When PbO2 (P42/mnm) is measured, the bulk modulus is 170 GPa. Calculations on triclinic PbO₂ in P1̄ with r2SCAN yield a bulk modulus of 39 GPa.